Relaxed structures from a DFT study of these cases:
- an S vacancy with added H near the interface of amorphous HfO2 on monolayer WS2
- an S vacancy near the interface of amorphous HfO2 on monolayer WS2

They can include metastable forms and reference structures, such as a clean host or a free molecule. Learned potentials proposed many of the starting structures, and made any amorphous part.

A periodic cell (H9Hf46O96S31W16, charge -1), relaxed in r2SCAN+rVV10:
198
Lattice="12.6808 0 0 0 10.9819 0 0 0 19.6542" pbc="T T T"
S 4.526 1.457 1.41
S 7.736 1.461 1.431
S 1.346 1.473 1.503
S 10.893 1.481 1.547
S 2.947 4.217 1.537
S 6.052 4.171 1.523
S 9.291 4.203 1.517
S 12.447 4.228 1.514
S 7.679 6.939 1.497
S 1.382 6.973 1.529
S 10.878 6.952 1.502
S 6.123 9.703 1.493
S 9.305 9.718 1.506
S 12.49 9.725 1.509
S 2.956 9.762 1.516
S 4.505 6.98 1.556
W 6.136 0.605 2.95
W 2.961 0.71 3.044
W 7.688 3.252 3.035
W 7.691 8.783 3.045
W 10.898 8.791 3.047
W 9.271 0.567 3.061
W 12.472 0.558 3.099
W 4.416 3.156 3.074
W 1.339 3.31 3.086
W 10.87 3.318 3.101
W 2.948 6.036 3.109
W 6.098 6.025 3.073
W 9.269 6.045 3.063
W 12.468 6.055 3.082
W 1.387 8.812 3.075
W 4.546 8.841 3.074
S 7.617 1.467 4.62
S 6.051 4.118 4.598
S 9.238 4.211 4.628
S 4.547 6.987 4.638
S 7.68 6.96 4.624
S 10.852 6.965 4.61
S 9.283 9.682 4.574
S 12.481 9.688 4.622
S 2.987 9.831 4.615
S 6.112 9.81 4.601
S 1.395 1.505 4.656
S 10.836 1.463 4.662
S 2.951 4.144 4.682
S 12.451 4.242 4.659
S 1.379 6.977 4.659
H 8.956 10.136 6.656
H 11.37 7.336 6.823
H 4.993 1.308 7.092
H 8.999 3.417 7.155
O 2.522 1.956 7.317
H 6.301 5.452 7.293
O 11.9 10.63 7.344
O 12.063 2.557 7.437
O 12.135 7.436 7.411
O 9.133 10.75 7.384
Hf 10.724 1.171 7.503
O 6.704 6.287 7.567
O 3.667 6.551 7.636
O 1.609 4.707 7.666
O 5.37 3.808 7.82
O 4.248 9.763 7.91
O 5.245 1.092 8.004
O 8.921 2.859 7.952
O 1.834 9.634 7.963
Hf 3.624 4.668 8.275
Hf 2.882 0.342 8.355
Hf 1.066 2.822 8.394
O 11.018 4.934 8.386
Hf 12.57 9.197 8.448
O 7.549 8.919 8.503
Hf 0.109 5.763 8.596
Hf 6.742 2.679 8.695
Hf 3.245 8.111 8.67
Hf 5.981 10.114 8.826
O 1.31 7.415 9.12
O 7.416 0.653 9.235
O 1.019 1.03 9.312
Hf 7.195 6.959 9.291
O 10.402 0.728 9.427
O 9.13 6.422 9.442
Hf 9.076 10.044 9.41
O 10.678 8.836 9.453
O 2.983 3.185 9.618
Hf 9.614 4.396 9.646
O 7.459 4.466 9.589
O 5.296 8.024 9.587
O 0.605 4.208 9.977
O 3.691 5.549 10.152
O 3.15 0.152 10.332
O 0.454 9.635 10.384
O 5.928 2.538 10.491
O 12.148 6.515 10.456
O 11.094 3.183 10.631
O 5.742 10.537 10.738
O 3.06 8.254 10.803
O 8.502 2.627 10.944
O 8.418 8.515 10.876
Hf 10.188 7.338 10.988
Hf 1.13 0.484 11.237
O 6.5 6.207 11.152
Hf 0.874 7.862 11.217
Hf 10.264 1.546 11.315
O 8.818 10.917 11.312
Hf 7.035 1.038 11.427
Hf 2.882 4.003 11.45
O 10.228 5.325 11.432
Hf 4.61 6.921 11.351
Hf 6.809 4.143 11.601
Hf 12.17 4.665 11.684
Hf 4.018 10.148 11.871
O 1.488 5.484 11.98
O 1.763 2.282 12.106
O 12.001 0.73 12.19
O 11.629 8.232 12.158
O 4.845 4.27 12.278
O 5.244 8.586 12.497
O 2.07 10.239 12.523
Hf 8.23 9.276 12.786
O 4.57 0.621 13.012
O 6.841 2.427 13.033
O 9.265 7.378 13.02
O 8.178 4.657 13.051
O 1.502 7.888 13.077
O 3.743 6.555 13.185
O 7.112 10.864 13.193
O 9.774 1.695 13.292
O 12.297 3.569 13.396
O 9.931 9.821 13.526
O 2.754 4.032 13.687
O 12.178 6.141 13.682
Hf 1.772 6.075 14.037
Hf 11.039 7.934 14.101
Hf 11.147 0.361 14.159
Hf 1.319 2.589 14.173
O 6.007 5.95 14.201
Hf 8.515 3.005 14.32
Hf 8.043 6.273 14.423
Hf 5.032 7.761 14.368
O 7.182 8.302 14.422
Hf 1.591 9.447 14.426
Hf 5.883 0.875 14.48
Hf 4.615 4.478 14.478
O 12.232 9.593 14.561
O 1.71 0.541 14.687
O 3.546 9.092 14.86
O 4.759 2.493 15.129
Hf 11.549 4.772 15.212
O 9.985 6.156 15.161
O 12.424 1.752 15.358
O 0.927 4.56 15.356
O 1.337 7.532 15.418
O 10.172 3.257 15.473
O 7.789 4.52 15.526
O 3.408 5.814 15.511
O 7.503 1.77 15.556
O 5.691 10.269 15.673
O 10.16 0.53 15.823
O 9.924 8.693 15.892
O 2.247 2.596 16.128
O 11.97 6.541 16.449
O 5.23 7.775 16.385
O 7.845 6.909 16.493
O 5.277 4.499 16.59
Hf 7.072 8.864 16.649
Hf 1.271 0.72 16.741
O 1.629 9.669 16.667
Hf 3.889 9.507 16.882
Hf 11.206 2.077 17.065
Hf 4.22 2.465 17.113
Hf 10.154 7.104 17.148
O 8.069 10.512 17.139
O 11.809 4.078 17.182
O 3.334 0.529 17.299
Hf 1.213 3.984 17.331
Hf 0.812 7.727 17.297
O 12.058 0.112 17.404
Hf 7.198 5.053 17.366
Hf 10.242 10.175 17.389
Hf 7.729 1.528 17.548
Hf 3.795 5.989 17.488
O 3.044 7.909 17.81
O 5.786 1.581 17.903
O 1.611 5.922 17.876
O 0.525 2.204 18.021
O 11.577 8.463 17.958
O 7.866 3.415 18.116
O 3.237 4.001 18.056
O 9.742 1.231 18.207
O 5.637 9.39 18.156
O 9.145 5.659 18.255
O 8.911 8.508 18.263
O 5.661 6.037 18.525
H 5.829 10.144 18.731
H 9.503 4.935 18.784
H 8.786 8.366 19.21
H 5.783 6.601 19.3

A periodic cell (H9Hf46O96S31W16, charge +1), relaxed in HSE06+D3(BJ):
198
Lattice="12.6808 0 0 0 10.9819 0 0 0 19.6542" pbc="T T T"
S 4.484 1.375 1.442
S 1.338 1.348 1.523
S 7.644 1.35 1.506
S 2.929 4.114 1.534
S 6.047 4.114 1.506
S 9.263 4.104 1.536
S 12.434 4.109 1.539
S 1.341 6.865 1.541
S 7.65 6.87 1.529
S 10.845 6.854 1.526
S 2.91 9.642 1.513
S 6.084 9.64 1.531
S 12.439 9.616 1.531
S 10.846 1.367 1.57
S 4.477 6.88 1.559
S 9.254 9.624 1.561
W 2.97 0.496 3.038
W 6.011 0.502 3.034
W 4.497 3.132 3.032
W 7.638 3.19 3.049
W 12.441 0.444 3.104
W 9.228 0.464 3.093
W 1.353 3.183 3.083
W 10.846 3.205 3.102
W 2.92 5.941 3.1
W 6.068 5.944 3.079
W 9.238 5.947 3.07
W 12.438 5.945 3.084
W 1.343 8.702 3.083
W 4.496 8.73 3.078
W 7.648 8.7 3.085
W 10.856 8.687 3.073
S 1.397 1.363 4.617
S 7.578 1.387 4.611
S 10.821 1.366 4.649
S 2.961 4.051 4.626
S 6.048 4.059 4.6
S 9.222 4.114 4.619
S 12.448 4.12 4.634
S 1.343 6.865 4.643
S 4.504 6.883 4.633
S 7.652 6.862 4.625
S 10.826 6.85 4.61
S 9.25 9.587 4.606
S 12.442 9.585 4.627
S 2.948 9.675 4.618
S 6.043 9.681 4.625
H 9.02 10.165 6.7
H 5.054 1.333 7.025
H 11.195 7.275 7.016
H 9.084 3.452 7.184
O 2.523 1.919 7.333
O 11.886 10.617 7.324
O 12.1 2.563 7.372
H 6.314 5.468 7.39
O 12.063 7.424 7.402
O 9.144 10.817 7.396
O 6.754 6.312 7.548
Hf 10.762 1.184 7.581
O 3.668 6.581 7.642
O 5.722 1.099 7.675
O 1.632 4.731 7.651
O 8.971 2.869 7.949
O 5.373 3.843 7.853
O 1.767 9.575 7.852
O 4.198 9.917 7.979
Hf 3.642 4.708 8.337
Hf 2.666 0.292 8.37
Hf 1.072 2.874 8.39
O 11.004 4.973 8.361
Hf 12.509 9.175 8.45
O 7.552 8.977 8.508
Hf 0.107 5.779 8.603
Hf 3.236 8.154 8.643
Hf 6.796 2.71 8.676
Hf 6.004 10.217 8.773
O 1.304 7.435 9.098
O 7.472 0.681 9.3
O 0.922 1.072 9.313
Hf 7.206 7.009 9.287
O 10.664 8.851 9.448
Hf 9.07 10.082 9.448
O 10.443 0.728 9.476
O 9.137 6.47 9.457
O 5.29 8.049 9.538
O 2.939 3.233 9.629
O 7.502 4.499 9.582
Hf 9.633 4.446 9.662
O 0.541 4.232 9.93
O 3.726 5.551 10.199
O 3.075 0.202 10.323
O 0.461 9.665 10.35
O 5.953 2.571 10.46
O 12.163 6.549 10.458
O 11.082 3.216 10.652
O 5.694 10.607 10.678
O 3.054 8.295 10.752
O 8.429 8.556 10.888
O 8.505 2.661 10.969
Hf 10.199 7.367 11
O 6.485 6.233 11.125
Hf 0.881 7.906 11.208
Hf 1.104 0.525 11.254
Hf 4.619 7.003 11.32
O 8.831 10.95 11.347
Hf 7.028 1.064 11.421
Hf 10.256 1.588 11.352
O 10.248 5.365 11.437
Hf 2.941 4.008 11.5
Hf 6.827 4.166 11.594
Hf 12.184 4.688 11.692
Hf 4.008 10.221 11.847
O 1.505 5.453 11.977
O 1.766 2.308 12.117
O 11.993 0.761 12.217
O 11.646 8.267 12.155
O 4.884 4.233 12.321
O 5.198 8.641 12.491
O 2.058 10.264 12.509
Hf 8.258 9.318 12.797
O 4.576 0.688 12.977
O 6.867 2.444 13.031
O 9.28 7.42 13.026
O 8.173 4.697 13.06
O 1.535 7.901 13.055
O 3.773 6.553 13.156
O 7.083 10.869 13.164
O 9.789 1.728 13.321
O 12.305 3.596 13.404
O 9.95 9.851 13.551
O 2.775 4.049 13.702
O 12.195 6.165 13.678
Hf 1.786 6.094 14.02
Hf 11.058 7.969 14.096
Hf 11.163 0.388 14.176
Hf 1.325 2.616 14.18
O 6.021 5.989 14.223
Hf 8.532 3.049 14.316
Hf 5.028 7.785 14.35
Hf 5.889 0.922 14.448
Hf 8.056 6.314 14.431
O 7.181 8.339 14.41
Hf 1.602 9.468 14.413
Hf 4.637 4.509 14.478
O 12.25 9.622 14.557
O 1.71 0.561 14.691
O 3.555 9.122 14.854
O 4.779 2.525 15.146
Hf 11.566 4.806 15.212
O 10.003 6.205 15.163
O 12.439 1.778 15.374
O 0.942 4.578 15.352
O 1.34 7.557 15.396
O 7.509 1.808 15.537
O 10.183 3.299 15.481
O 7.813 4.565 15.538
O 3.427 5.857 15.496
O 5.704 10.325 15.66
O 10.172 0.569 15.842
O 9.968 8.731 15.907
O 2.261 2.61 16.134
O 5.234 7.834 16.379
O 11.987 6.549 16.462
O 7.85 6.973 16.505
O 5.284 4.536 16.609
Hf 7.055 8.93 16.61
Hf 1.283 0.741 16.742
O 1.645 9.689 16.661
Hf 3.884 9.526 16.869
Hf 11.223 2.106 17.069
Hf 4.235 2.473 17.115
Hf 10.181 7.14 17.149
O 11.831 4.095 17.185
O 8.078 10.54 17.177
O 3.339 0.552 17.319
Hf 1.227 4 17.323
Hf 0.83 7.741 17.277
O 12.067 0.148 17.433
Hf 7.203 5.099 17.358
Hf 10.262 10.204 17.385
Hf 7.75 1.575 17.513
Hf 3.799 6.003 17.471
O 3.059 7.93 17.823
O 5.808 1.586 17.924
O 1.637 5.936 17.878
O 0.551 2.228 18.036
O 11.627 8.475 17.968
O 7.821 3.456 18.148
O 3.254 4.013 18.063
O 9.74 1.292 18.217
O 5.637 9.497 18.15
O 9.161 5.684 18.256
O 8.996 8.547 18.297
O 5.664 6.097 18.539
H 5.813 10.381 18.498
H 9.53 4.905 18.676
H 5.823 6.843 19.121
H 8.903 8.42 19.242

A periodic cell (H9Hf46O96S31W16, net moment 1 μB), relaxed in HSE06+D3(BJ):
198
Lattice="12.6808 0 0 0 10.9819 0 0 0 19.6542" pbc="T T T"
S 4.367 1.448 1.389
S 2.792 9.696 1.446
S 1.168 1.453 1.458
S 7.561 1.454 1.46
S 10.714 1.467 1.542
S 2.816 4.19 1.494
S 5.931 4.187 1.485
S 9.146 4.202 1.516
S 12.295 4.205 1.497
S 1.215 6.943 1.487
S 10.714 6.942 1.498
S 4.365 6.963 1.513
S 7.532 6.953 1.502
S 5.958 9.723 1.498
S 9.124 9.719 1.526
S 12.301 9.706 1.482
W 2.793 0.591 2.942
W 5.943 0.634 2.976
W 4.388 3.18 3.005
W 1.216 3.281 3.026
W 7.533 3.278 3.026
W 2.802 6.026 3.045
W 5.945 6.024 3.046
W 12.314 6.036 3.044
W 1.217 8.787 3.019
W 4.368 8.816 3.032
W 7.522 8.789 3.045
W 10.729 8.778 3.034
W 12.303 0.533 3.059
W 9.108 0.56 3.068
W 10.724 3.301 3.079
W 9.116 6.039 3.052
S 1.264 1.457 4.547
S 7.465 1.487 4.602
S 10.703 1.454 4.626
S 2.84 4.135 4.571
S 5.925 4.134 4.572
S 9.105 4.209 4.602
S 12.334 4.216 4.599
S 10.712 6.949 4.583
S 1.231 6.956 4.588
S 4.375 6.971 4.586
S 7.519 6.955 4.596
S 9.12 9.672 4.566
S 12.324 9.669 4.573
S 2.808 9.781 4.55
S 5.923 9.795 4.568
H 2.26 1.972 6.308
H 9.007 10.126 6.678
H 11.371 7.45 6.838
O 2.527 2.099 7.231
H 9.007 3.405 7.151
O 11.929 10.687 7.291
O 12.097 2.566 7.429
H 6.315 5.425 7.441
O 12.177 7.529 7.358
O 9.181 10.758 7.381
Hf 10.725 1.204 7.535
O 6.733 6.283 7.594
O 1.592 4.739 7.678
O 3.637 6.607 7.684
O 5.332 3.868 7.84
O 8.966 2.822 7.923
O 4.308 9.805 7.899
O 1.93 9.798 8.011
O 5.165 1.088 8.307
Hf 3.61 4.728 8.313
Hf 3.133 0.489 8.42
O 11.039 5.002 8.376
Hf 12.657 9.3 8.418
Hf 0.985 2.919 8.528
O 7.579 8.973 8.521
Hf 0.105 5.864 8.58
Hf 6.611 2.595 8.691
Hf 3.261 8.216 8.67
Hf 6.003 10.205 8.89
O 1.297 7.539 9.085
O 7.506 0.669 9.272
O 1.137 1.109 9.326
Hf 7.224 7.038 9.286
O 10.471 0.733 9.443
O 10.734 8.84 9.428
Hf 9.129 10.051 9.421
O 9.126 6.416 9.461
O 2.964 3.161 9.588
O 7.511 4.365 9.595
Hf 9.636 4.396 9.638
O 5.313 8.066 9.599
O 0.567 4.288 9.952
O 3.735 5.493 10.207
O 3.214 0.144 10.373
O 0.456 9.718 10.374
O 12.222 6.553 10.478
O 5.98 2.526 10.558
O 11.142 3.19 10.625
O 3.077 8.254 10.781
O 5.818 10.549 10.821
O 8.48 8.529 10.88
Hf 10.239 7.344 10.966
O 8.583 2.632 11.052
O 6.515 6.197 11.103
Hf 1.199 0.496 11.238
Hf 0.892 7.959 11.207
Hf 10.333 1.556 11.345
Hf 4.641 6.949 11.319
O 8.904 10.915 11.333
O 10.279 5.34 11.405
Hf 7.136 1.054 11.463
Hf 3 3.952 11.506
Hf 6.884 4.142 11.596
Hf 12.211 4.686 11.714
Hf 4.088 10.162 11.927
O 1.555 5.358 12.012
O 1.842 2.271 12.122
O 12.076 0.751 12.214
O 11.663 8.259 12.152
O 4.93 4.215 12.324
O 5.262 8.565 12.513
O 2.101 10.199 12.505
Hf 8.299 9.278 12.795
O 9.316 7.382 13.019
O 4.586 0.614 13.092
O 6.903 2.415 13.077
O 8.237 4.661 13.069
O 1.544 7.848 13.054
O 3.798 6.519 13.155
O 7.17 10.856 13.206
O 9.849 1.682 13.323
O 12.344 3.551 13.4
O 9.989 9.813 13.554
O 2.845 3.988 13.714
O 12.215 6.117 13.651
Hf 1.845 6.047 14.014
Hf 11.09 7.931 14.088
Hf 11.22 0.348 14.165
Hf 1.371 2.574 14.176
O 6.073 5.931 14.21
Hf 8.586 3.006 14.322
Hf 8.105 6.272 14.433
Hf 5.068 7.711 14.364
O 7.226 8.293 14.416
Hf 1.646 9.417 14.414
Hf 5.958 0.879 14.492
Hf 4.698 4.447 14.489
O 12.294 9.573 14.553
O 1.746 0.515 14.683
O 3.609 9.079 14.844
O 4.843 2.482 15.177
Hf 11.614 4.766 15.207
O 10.051 6.165 15.162
O 0.994 4.54 15.339
O 12.489 1.74 15.37
O 1.396 7.509 15.394
O 10.239 3.26 15.483
O 7.862 4.522 15.542
O 3.496 5.822 15.489
O 7.58 1.773 15.572
O 5.755 10.279 15.692
O 10.237 0.52 15.835
O 10.012 8.686 15.903
O 2.309 2.566 16.127
O 5.284 7.782 16.381
O 12.04 6.51 16.451
O 7.901 6.926 16.508
O 5.339 4.503 16.615
Hf 7.112 8.88 16.622
Hf 1.331 0.698 16.735
O 1.696 9.647 16.651
Hf 3.942 9.486 16.866
Hf 11.277 2.067 17.064
Hf 4.28 2.426 17.135
Hf 10.236 7.099 17.148
O 11.886 4.058 17.178
O 8.131 10.496 17.178
O 3.386 0.507 17.315
Hf 1.28 3.961 17.315
Hf 0.886 7.7 17.276
O 12.123 0.106 17.428
Hf 7.256 5.057 17.366
Hf 10.315 10.165 17.382
Hf 7.797 1.53 17.548
Hf 3.856 5.967 17.475
O 3.105 7.891 17.808
O 5.852 1.55 17.933
O 1.69 5.896 17.867
O 0.6 2.19 18.021
O 11.681 8.435 17.955
O 3.301 3.977 18.054
O 9.798 1.244 18.208
O 7.879 3.415 18.152
O 9.216 5.643 18.247
O 5.691 9.404 18.156
O 9.053 8.505 18.294
O 5.713 6.056 18.537
H 5.875 10.236 18.605
H 9.577 4.885 18.71
H 5.871 6.751 19.181
H 8.949 8.389 19.24

A periodic cell (H9Hf46O96S31W16, charge -1), relaxed in HSE06+D3(BJ):
198
Lattice="12.6808 0 0 0 10.9819 0 0 0 19.6542" pbc="T T T"
S 1.253 1.4 1.492
S 4.447 1.385 1.456
S 7.655 1.388 1.477
S 6.031 4.144 1.514
S 9.259 4.147 1.516
S 12.417 4.129 1.531
S 1.316 6.861 1.527
S 7.614 6.892 1.528
S 10.819 6.874 1.515
S 2.885 9.602 1.491
S 9.213 9.646 1.548
S 12.402 9.63 1.506
S 10.809 1.398 1.554
S 2.922 4.101 1.565
S 4.453 6.897 1.569
S 6.036 9.675 1.551
W 2.835 0.484 2.998
W 6.062 0.629 3.024
W 7.656 3.227 3.036
W 9.202 0.498 3.083
W 12.398 0.467 3.079
W 4.576 3.12 3.066
W 1.307 3.183 3.087
W 10.825 3.237 3.09
W 2.893 5.949 3.094
W 6.049 5.958 3.092
W 9.216 5.978 3.064
W 12.411 5.963 3.075
W 1.308 8.704 3.059
W 4.447 8.748 3.088
W 7.614 8.724 3.071
W 10.824 8.709 3.053
H 4.001 1.261 4.09
S 1.315 1.362 4.62
S 10.792 1.391 4.633
S 7.59 1.454 4.638
S 2.966 4.056 4.612
S 6.085 4.075 4.633
S 12.421 4.143 4.631
S 9.219 4.152 4.614
S 1.314 6.877 4.632
S 4.47 6.896 4.635
S 7.628 6.894 4.625
S 10.802 6.882 4.6
S 9.218 9.609 4.585
S 12.409 9.603 4.599
S 2.873 9.679 4.61
S 6.029 9.752 4.596
H 9.001 10.124 6.676
H 11.327 7.444 6.874
H 8.97 3.405 7.144
O 2.48 2.048 7.256
O 11.878 10.673 7.292
O 12.031 2.585 7.377
H 6.28 5.438 7.449
O 12.146 7.526 7.372
O 9.131 10.775 7.371
Hf 10.698 1.204 7.535
O 1.579 4.771 7.64
O 6.702 6.298 7.585
O 3.62 6.623 7.675
O 5.314 3.893 7.828
O 4.287 9.801 7.849
O 8.916 2.831 7.922
O 1.888 9.784 7.986
Hf 3.076 0.527 8.332
O 5.156 1.1 8.272
Hf 3.578 4.734 8.3
Hf 1.027 2.864 8.353
O 10.99 5.017 8.359
Hf 12.634 9.296 8.417
O 7.543 8.983 8.509
Hf 0.086 5.832 8.579
Hf 6.574 2.602 8.673
Hf 3.232 8.232 8.652
Hf 5.96 10.223 8.86
O 1.274 7.524 9.088
O 7.479 0.68 9.27
O 1.044 1.127 9.321
Hf 7.185 7.054 9.281
O 10.431 0.735 9.443
O 10.691 8.847 9.43
Hf 9.087 10.061 9.416
O 9.087 6.433 9.455
O 2.951 3.22 9.613
O 7.472 4.389 9.591
Hf 9.597 4.41 9.618
O 5.281 8.086 9.594
O 0.546 4.265 9.906
O 3.701 5.545 10.195
O 3.157 0.185 10.341
O 0.43 9.714 10.375
O 5.943 2.542 10.544
O 12.183 6.551 10.468
O 11.089 3.2 10.605
O 3.046 8.293 10.774
O 5.777 10.568 10.795
O 8.44 8.54 10.875
O 8.539 2.643 11.047
Hf 10.204 7.354 10.955
O 6.479 6.22 11.104
Hf 1.165 0.531 11.208
Hf 0.866 7.952 11.195
Hf 10.292 1.569 11.332
Hf 4.606 6.98 11.312
O 8.863 10.927 11.33
Hf 7.091 1.067 11.446
O 10.249 5.347 11.393
Hf 2.952 3.996 11.48
Hf 6.842 4.158 11.581
Hf 12.188 4.678 11.647
Hf 4.031 10.197 11.877
O 1.508 5.414 11.988
O 1.796 2.304 12.12
O 11.631 8.263 12.145
O 12.034 0.774 12.208
O 4.889 4.238 12.316
O 5.212 8.602 12.509
O 2.069 10.242 12.505
Hf 8.265 9.301 12.784
O 9.279 7.402 13.014
O 1.522 7.884 13.047
O 4.552 0.634 13.066
O 6.863 2.433 13.066
O 8.191 4.685 13.061
O 3.765 6.541 13.155
O 7.132 10.875 13.198
O 9.81 1.704 13.316
O 12.313 3.595 13.384
O 9.957 9.836 13.542
O 2.791 4.032 13.707
O 12.198 6.166 13.681
Hf 1.792 6.077 14.005
Hf 11.058 7.954 14.077
Hf 11.185 0.372 14.15
Hf 1.33 2.607 14.16
O 6.033 5.965 14.213
Hf 8.545 3.028 14.306
Hf 8.066 6.297 14.424
Hf 5.028 7.749 14.353
O 7.189 8.32 14.411
Hf 1.614 9.453 14.401
Hf 5.91 0.905 14.468
Hf 4.648 4.484 14.468
O 12.26 9.599 14.547
O 1.712 0.546 14.684
O 3.567 9.103 14.857
O 4.799 2.515 15.155
Hf 11.577 4.796 15.196
O 10.013 6.193 15.158
O 0.952 4.568 15.341
O 12.448 1.769 15.356
O 1.355 7.542 15.391
O 10.199 3.287 15.469
O 7.828 4.548 15.535
O 3.449 5.849 15.489
O 7.536 1.8 15.56
O 5.716 10.31 15.688
O 10.197 0.546 15.823
O 9.969 8.715 15.898
O 2.27 2.598 16.122
O 5.248 7.813 16.377
O 12 6.531 16.464
O 7.862 6.952 16.502
O 5.3 4.527 16.605
Hf 7.072 8.906 16.614
Hf 1.296 0.729 16.728
O 1.659 9.678 16.655
Hf 3.905 9.515 16.868
Hf 11.236 2.094 17.05
Hf 4.242 2.465 17.116
Hf 10.194 7.128 17.143
O 11.842 4.081 17.171
O 8.089 10.525 17.175
O 3.351 0.54 17.309
Hf 1.238 3.989 17.311
Hf 0.846 7.73 17.268
O 12.083 0.136 17.417
Hf 7.218 5.082 17.357
Hf 10.275 10.193 17.37
Hf 7.754 1.559 17.532
Hf 3.815 5.994 17.468
O 3.068 7.917 17.809
O 5.811 1.593 17.927
O 1.65 5.925 17.863
O 11.638 8.471 17.947
O 0.56 2.217 18.016
O 3.26 4.006 18.049
O 7.843 3.442 18.146
O 9.757 1.276 18.197
O 9.175 5.672 18.245
O 5.656 9.425 18.158
O 9.009 8.533 18.288
O 5.675 6.072 18.535
H 5.844 10.241 18.631
H 9.537 4.916 18.713
H 5.821 6.754 19.194
H 8.91 8.438 19.237

A periodic cell (H9Hf46O96S31W16, charge -1, net moment 2 μB), relaxed in HSE06+D3(BJ):
198
Lattice="12.6808 0 0 0 10.9819 0 0 0 19.6542" pbc="T T T"
S 4.397 1.403 1.431
S 1.218 1.402 1.508
S 7.588 1.403 1.492
S 2.8 4.147 1.51
S 9.179 4.139 1.541
S 12.337 4.14 1.537
S 5.999 4.151 1.488
S 1.241 6.891 1.519
S 4.39 6.901 1.534
S 7.574 6.896 1.517
S 10.754 6.884 1.519
S 2.824 9.636 1.486
S 5.991 9.635 1.51
S 9.163 9.659 1.548
S 12.344 9.653 1.514
S 10.756 1.41 1.567
W 2.836 0.499 3.008
W 5.968 0.504 3.008
W 4.41 3.212 3
W 9.142 0.501 3.085
W 12.35 0.481 3.09
W 1.25 3.217 3.081
W 7.559 3.227 3.054
W 10.757 3.244 3.105
W 2.824 5.965 3.072
W 5.987 5.968 3.06
W 9.155 5.981 3.07
W 12.345 5.979 3.075
W 1.254 8.727 3.056
W 4.404 8.744 3.061
W 7.556 8.725 3.067
W 10.767 8.719 3.058
H 4.386 1.399 3.947
S 1.294 1.384 4.614
S 7.499 1.409 4.614
S 10.735 1.396 4.645
S 2.872 4.1 4.613
S 5.957 4.107 4.595
S 9.136 4.152 4.625
S 12.358 4.16 4.634
S 1.259 6.896 4.62
S 4.411 6.9 4.606
S 7.559 6.895 4.614
S 10.742 6.892 4.608
S 9.157 9.616 4.585
S 12.358 9.616 4.603
S 2.845 9.687 4.604
S 5.963 9.693 4.612
H 8.999 10.123 6.677
H 11.338 7.438 6.88
H 8.986 3.401 7.143
O 2.501 2.042 7.253
O 11.903 10.671 7.295
O 12.051 2.579 7.374
H 6.3 5.432 7.447
O 12.161 7.52 7.371
O 9.157 10.766 7.375
Hf 10.718 1.198 7.535
O 1.6 4.767 7.641
O 6.726 6.291 7.586
O 3.642 6.616 7.676
O 5.335 3.886 7.831
O 4.308 9.795 7.849
O 8.931 2.824 7.919
O 1.909 9.777 7.985
Hf 3.097 0.521 8.331
O 5.177 1.094 8.273
Hf 3.599 4.728 8.303
Hf 1.048 2.858 8.35
O 11.009 5.01 8.359
Hf 12.655 9.289 8.417
O 7.564 8.977 8.509
Hf 0.106 5.826 8.579
Hf 6.595 2.595 8.675
Hf 3.253 8.226 8.651
Hf 5.981 10.216 8.861
O 1.294 7.518 9.086
O 7.5 0.673 9.271
O 1.066 1.122 9.32
Hf 7.206 7.047 9.281
O 10.45 0.729 9.444
O 10.712 8.841 9.431
Hf 9.108 10.054 9.416
O 9.108 6.427 9.456
O 2.971 3.214 9.614
O 7.493 4.383 9.592
Hf 9.618 4.404 9.62
O 5.302 8.081 9.594
O 0.565 4.258 9.904
O 3.724 5.537 10.198
O 3.179 0.178 10.34
O 0.452 9.709 10.374
O 5.964 2.536 10.545
O 12.205 6.545 10.469
O 11.111 3.193 10.605
O 3.067 8.286 10.773
O 5.798 10.561 10.795
O 8.461 8.534 10.876
O 8.561 2.637 11.046
Hf 10.226 7.347 10.956
O 6.5 6.214 11.105
Hf 1.187 0.525 11.207
Hf 0.888 7.946 11.194
Hf 10.314 1.562 11.332
Hf 4.628 6.975 11.312
O 8.885 10.92 11.331
Hf 7.113 1.06 11.445
O 10.271 5.341 11.393
Hf 2.976 3.988 11.482
Hf 6.864 4.152 11.582
Hf 12.21 4.67 11.646
Hf 4.053 10.192 11.878
O 1.531 5.405 11.988
O 1.819 2.296 12.121
O 11.653 8.257 12.145
O 12.056 0.768 12.208
O 4.912 4.231 12.319
O 5.233 8.597 12.509
O 2.09 10.235 12.504
Hf 8.288 9.295 12.783
O 9.302 7.396 13.014
O 1.543 7.876 13.046
O 4.574 0.632 13.063
O 6.887 2.427 13.066
O 8.214 4.679 13.062
O 3.788 6.534 13.157
O 7.154 10.868 13.196
O 9.832 1.698 13.316
O 12.335 3.589 13.384
O 9.978 9.831 13.542
O 2.814 4.026 13.708
O 12.22 6.159 13.683
Hf 1.814 6.071 14.005
Hf 11.207 0.367 14.15
Hf 11.08 7.948 14.077
Hf 1.353 2.601 14.16
O 6.056 5.96 14.215
Hf 8.568 3.023 14.306
Hf 8.089 6.291 14.425
Hf 5.051 7.744 14.352
O 7.213 8.314 14.411
Hf 1.634 9.446 14.399
Hf 5.933 0.9 14.465
Hf 4.67 4.48 14.47
O 12.282 9.593 14.545
O 1.735 0.539 14.683
O 3.586 9.095 14.854
O 4.822 2.51 15.156
Hf 11.6 4.789 15.197
O 10.036 6.188 15.16
O 0.975 4.561 15.341
O 12.471 1.763 15.357
O 1.374 7.535 15.391
O 10.222 3.281 15.47
O 7.852 4.543 15.536
O 3.47 5.843 15.491
O 7.559 1.794 15.56
O 5.738 10.299 15.674
O 10.22 0.54 15.824
O 9.997 8.707 15.898
O 2.294 2.591 16.121
O 5.269 7.808 16.379
O 12.023 6.52 16.47
O 7.885 6.949 16.504
O 5.323 4.523 16.605
Hf 7.09 8.904 16.609
Hf 1.319 0.722 16.727
O 1.679 9.671 16.654
Hf 3.922 9.507 16.863
Hf 11.26 2.086 17.05
Hf 4.266 2.455 17.116
Hf 10.218 7.121 17.145
O 11.867 4.072 17.172
O 8.113 10.517 17.17
O 3.373 0.533 17.306
Hf 1.263 3.981 17.311
Hf 0.869 7.721 17.27
O 12.107 0.13 17.418
Hf 7.24 5.077 17.357
Hf 10.3 10.186 17.369
Hf 7.78 1.552 17.532
Hf 3.839 5.987 17.47
O 3.089 7.912 17.809
O 5.835 1.573 17.922
O 1.676 5.917 17.865
O 11.664 8.464 17.947
O 0.585 2.21 18.016
O 3.286 3.997 18.049
O 7.864 3.435 18.142
O 5.672 9.454 18.147
O 9.78 1.268 18.197
O 9.198 5.665 18.247
O 9.039 8.529 18.291
O 5.699 6.068 18.532
H 5.851 10.307 18.557
H 9.56 4.905 18.709
H 5.85 6.729 19.21
H 8.943 8.434 19.24
